Simulation summary

Crystal & Case & Theory & Remark & (+1/0) charge transition level above the VBM of 4H-SiC [eV] & (0/-1) charge transition level above the VBM of 4H-SiC [eV] \\
\hline
polar-face SiO₂/4H-SiC structure with one C atom near the interface replaced by P & 3.8 Å deep in 4H-SiC, interface 1, Si-face (0001) 4H-SiC/SiO₂ & HSE06 & one site in one model; one charge is only metastable; this method missed its lab check & 3.14 & 3.37 \\